Simulation summary

AlPTe2Se2 (space group P1) by GGA-PBEsol => incompressibility 21 GPa
tetragonal Zn2Pt3 (space group P4/mmm), (110)-oriented surface, 6.0 Å film by DFT-LDA => work function 5.22 eV
Ti2Pt3Se10 (space group C2/m), sheet, 2 layers by r2SCAN+D3(BJ) => electron affinity (EA) 5.04 eV
TiPd4Ni3Ge4 (space group P-42m) by MACE-MPA-0 (machine-learned potential) => volume 14.5 Å³/atom
tetragonal Zn3Cu2Ag (space group P4/mmm) by HSE => calculated E_gap 0.00 eV
TaMg2N3, (100) slab, about 10 Å thick ({11-20} on the underlying hexagonal axes) by GGA-PBEsol => lattice constant a 5.209 angstrom, unit cell dimension b 5.959 angstrom, mean distance to the closest neighbouring atom 1.957 angstrom, thickness d from the bottommost to the topmost atom 8.205 angstrom
AgCu4Al3 (space group P3m1), (11-20) surface, 5.5 Å film by GGA-PBEsol (remark: doubtful: the k-mesh, or the interpolation on it, may be too coarse) => density of states within about 0.2 eV of the Fermi energy 0.385 states/eV per atom
MgCdZn4O6, (100) film, about 13 Å thick ({001} on the underlying tetragonal axes), with Sn for the outermost Zn by GGA-PBEsol => mean distance to the closest neighbouring atom 2.104 angstrom, thickness d from the bottommost to the topmost atom 13.06 angstrom, substituent–host nearest-neighbor distance in the film 2.153 angstrom
monoclinic Bi2Ba2O2Se3 (space group C2/m), Sn atom occupying a Bi lattice site (SnBi), 1 in 6 by r2SCAN+D3(BJ)-ATM (remark: doubtful: it includes the strain energy of another functional's geometry) => substitution energy 0.35 eV
trigonal Nb14ScTa15C15 (space group P31m) by r²SCAN => density of states within about 0.4 eV of the Fermi energy 0.353 states/eV per atom
monoclinic InAlB4SbAs5 (space group Cm) by PET-OMAD-S (machine-learned potential) => volume 17.7 Å³/atom
tetragonal PdIr9W2 (space group P4/mmm), neutral Pd vacancy (VPd), 48-atom cell, from the pure elements by PET-OMat-S (machine-learned potential) => defect formation enthalpy ΔHf 1.40 eV
monoclinic Hf2InSc2N5 (space group C2/m), neutral O at an interstitial site (O_i), 30-atom cell, from the pure elements by MACE-MPA-0 (machine-learned potential) => defect formation enthalpy ΔHf -1.08 eV
tetragonal RuWTi2 (space group P4/mmm), Pd atom occupying a Ru lattice site (PdRu), 25% Pd by GGA-PBEsol => density of states within about 0.4 eV of the Fermi energy 0.781 states/eV per atom
tetragonal Ga2Pt9Fe (space group P4/mmm) by r²SCAN (remark: not the ground state) => density of states within about 0.4 eV of the Fermi energy 0.596 states/eV per atom, spin polarisation near the Fermi level 5.35 %, largest single-site spin moment (m_max) 3.648 μB
tetragonal Au2CaBa (space group P4/mmm) by r²SCAN => lattice constant a 3.805 angstrom, unit cell dimension c 7.550 angstrom, ρ_calc 8.679 g/cm3, mean distance to the closest neighbouring atom 3.205 angstrom, minimum nearest-neighbour distance 3.113 angstrom
VPdAu (space group I4mm), (110) surface, 3.9 Å film by r²SCAN (remark: doubtful) => net spin moment 0.96 μB per atom
monoclinic SnSiGe2C (space group Cm) by GGA-PBEsol => density of states within about 0.4 eV of the Fermi energy 0.150 states/eV per atom, energy of mixing ΔE_mix (reference states: SnSi3C and SnGe3C, both in space group Cm) 49.67 meV per atom
hexagonal CrMoC2 (space group P63/mmc), Co atom occupying a Cr lattice site (CoCr), 25% Co by GGA-PBEsol => density of states within about 0.4 eV of the Fermi energy 0.570 states/eV per atom
orthorhombic TaSc4P4N (space group Immm) by MACE-MPA-0 (machine-learned potential) => VRH shear modulus G 83.08 GPa, Hill-averaged Young's modulus 204.8 GPa, frequency of the highest optical mode at Γ in the computed cell 374.2 cm-1, Poisson's ratio (Hill) 0.232, longitudinal sound speed in the polycrystalline material 6.886 km/s, speed of sound (shear waves, polycrystal) 4.066 km/s
stannite CdCu2GeSe4 (space group I-42m), (100)-oriented surface, 14.3 Å film by r²SCAN => electron affinity (EA) 4.99 eV
TiEuO3Cl, (100) slab, about 9 Å thick by HSE (remark: doubtful) => electron affinity (EA) 4.18 eV
orthorhombic SrBaGe2 (space group Pmc21), La atom occupying a Ba lattice site (LaBa), 1 in 8 by HSEsol => density of states within about 0.4 eV of the Fermi energy 0.351 states/eV per atom
tetragonal TaZr2Ge2 (space group P4/mbm), (100)-oriented surface, 10.4 Å film by N12 (remark: doubtful: it includes the strain energy of another functional's geometry) => surface energy γ 2.67 J/m²